Simulation summary

Compound  Space group  Case  Functional  Remark  Result  measured
ScNiSn  No. 62  -  DFT-r2SCAN  -  ρph(300 K) along the best-conducting direction (r2SCAN) 23.08 micro-ohm cm; ρph(300 K) × density 218.6 μΩ cm g/cm³  -
LiAg2Al  No. 225  -  DFT-r2SCAN  -  volumetric mass density 6.68 g/cm³; E_compound − E_competing phases -33 meV/atom; E_coh per atom 2.95 eV atom⁻¹; D(EF) 0.26 per eV per atom  -
Gd3CuO6  No. 65  -  r²SCAN+U  the magnetic order is undecided  maximum atomic magnetic moment μ_max 6.86 μ_B; μ_0M_s 0.57 T; E(lowest non-FM order) − E(FM) -3 meV per magnetic atom  -
4Hc-TaSe2  -  -  Meep, on r²SCAN  -  WGP extinction ratio at λ = 365 nm 20.5 dB; transmittance of the wire-grid polarizer at 365 nm 70 %  -
Ba2Zr7O16  No. 148  -  DFT-HSE06  -  BTE-calculated a-axis lattice thermal conductivity κL at T = 300 K at the HSE06 level 4.32 W/m-K; κL along b at 300 K (BTE, HSE06) 4.32 W/m-K; component of the lattice thermal conductivity tensor along c at 300 K (DFT-HSE06, BTE) 5.66 W/m-K; cutoff MFP giving half of the total lattice thermal conductivity at 300 K by the BTE with the HSE06 hybrid functional 33.1 nm; average lattice thermal conductivity without isotope scattering at 300 K from the Boltzmann transport equation using HSE06 4.78 W/m-K; 4ph share of the total scattering rate of heat-carrying phonons at 300 K (HSE06 phonon BTE) 4.4 %  -
NaCu(SO4)F  No. 15  -  r²SCAN+U  -  maximum atomic magnetic moment μ_max 0.77 μ_B; μ_0M_s 0.00 T; E(lowest non-FM order) − E(FM) -16 meV per magnetic atom  -
Rh2O3(II)-type Al2O3  -  -  r²SCAN+rVV10  -  aa component of the lattice thermal conductivity tensor at 300 K (BTE with r2SCAN force constants) 20.87 W/m-K; component of the lattice thermal conductivity tensor along b at 300 K (DFT-r2SCAN, BTE) 25.01 W/m-K; lattice thermal conductivity along [001] at 300 K obtained by solving the BTE with r2SCAN force constants 21.35 W/m-K; MFP below which phonons contribute 50% of κ_lat at 300 K (r²SCAN, BTE) 32.0 nm; r2SCAN-BTE orientationally averaged lattice thermal conductivity at 300 K in the isotopically pure limit 22.46 W/m-K; four-phonon scattering fraction for heat-carrying modes at 300 K from the Boltzmann transport equation with r2SCAN 2.8 %  Al2O3 (corundum, R-3c): thermal conductivity 0.3 W/(cm K) (in the basal plane, 298 K); Al2O3 (sapphire, R-3c): thermal conductivity 0.4 W/(cm K) (single crystal, along c, 300 K)
CaPrCrO4  No. 36  -  r²SCAN+U, with HSE06's ε∞  -  highest optical phonon frequency for q → 0 including the nonanalytic term 808 cm-1  -
Hf3FeCo8  R3m  -  DFT-r2SCAN  -  formation energy per atom -0.2 eV atom⁻¹  -
delafossite CuRhO2  -  -  BSE on r²SCAN  -  linear dichroism at the O 1s absorption edge 2.07 Mb; redshift of the first oxygen K-edge peak from the conduction band onset by the Bethe-Salpeter equation -0.1 eV  -
YNiC  No. 131  (001)-oriented surface, NSP calculation  DFT-r2SCAN  -  specific surface energy 2.1 J/m^2  -
LiInO2  I41/amd  -  perturbation theory (r²SCAN)  -  clamped-ion permittivity ε∞ used for AMSET transport calculations 4.0  -
monoclinic Ag2CO3  -  -  optB86b-vdW  -  formation energy per atom -0.8 eV atom⁻¹  formation enthalpy -505.8 kJ/mol (298 K)
La2RuRh4B4  No. 69  (011)-oriented surface  DFT-r2SCAN  -  specific surface energy 1.9 J/m^2  -
CaBr4  No. 2  -  DFT-r2SCAN  -  formation energy per atom -1.4 eV atom⁻¹  -
SmAgAs2  Pnma  -  DFT-r2SCAN  -  λ⟨ω²⟩ 54.3 meV²; logarithmic average phonon frequency ω_log in r2SCAN, including any spin-orbit correction 13.9 meV  -
In2AlP3  I-4m2  -  an optimally tuned hybrid (PBE-based, with a spin-orbit correction)  -  calculated Eg^dir − Eg (optimally tuned hybrid) 0.00 eV  -
HfTeS  No. 156  -  DFT (LDA)  -  V/N 24 A^3/atom  -
α-B2O3  No. 152  -  DFT-r2SCAN  -  ε(0) 5  B2O3 (amorphous): static permittivity 3.2 (trace sodium oxide impurity)
Zn2GeSe4  No. 121  (101)-oriented surface  r²SCAN+rVV10  -  specific surface energy 0.5 J/m^2  -
YAu2Al  No. 194  -  DFT-r2SCAN  -  V/N 20 A^3/atom  -
SrLa2Te4  No. 122  temperature: 300, mass of: Te, mass: 19.0  Boltzmann equation in r²SCAN, with Te's mass set to 19  -  relative coherence contribution to the lattice thermal conductivity at 300 K (BTE, r2SCAN, one element's mass changed) 11.53 %; Γ_4ph/Γ_total of heat-carrying phonons at 300 K (r2SCAN, BTE, mass of one element changed) 7.4 %; κ-weighted median phonon MFP at 300 K with mass substitution on one element (Boltzmann transport, r2SCAN meta-GGA) 31.1 nm; a-axis lattice thermal conductivity κ_lat at 300 K with mass substitution on one element (r2SCAN, phonon BTE) 1.43 W/m-K; κL along b at 300 K (r2SCAN, phonon BTE, modified mass for one element) 1.43 W/m-K; c-axis lattice thermal conductivity at 300 K from the Boltzmann transport equation in r2SCAN with the atomic mass of one element altered 1.36 W/m-K  -
Ta4CN  No. 164  (0001)-oriented surface  DFT-r2SCAN  -  work function Φ 4.8 eV  -
LN-type ZnTiO3  -  -  DFT-HSE06  -  magnetization M 0.0 Bohr magnetons per atom  -